Within HISS, an N dangling bond (backed by two Si) with S in place of the N near the interface of SiO2 on Si3N4 (4.4 Å into the amorphous Si3N4 from interface 1) (remark: one site in one model; a metastable level in HSE06; the glass itself may hold the carrier; the same calculation in HSE06 missed its lab check) is found to have a +2/+1 trap level above the valence band edge of amorphous Si<sub>3</sub>N<sub>4</sub> of 0.50 eV and a +1/0 trap level above the valence band edge of amorphous Si<sub>3</sub>N<sub>4</sub> of 0.70 eV.